PET-OMat-S (machine-learned potential) predicts that tetragonal NbVCo2 [No. 123] (remark: without LO-TO splitting) has a highest phonon wavenumber at q = 0 (without LO–TO splitting) of 263 1/cm.

optPBE-vdW gives LiMgRh8Zn2Ga4 [I4/mmm] (remark: doubtful: it includes the strain energy of another functional's geometry) an E_mix (ref. MgRh4ZnGa2 and LiRh4ZnGa2, both P4/mmm) of -0.781 meV atom⁻¹.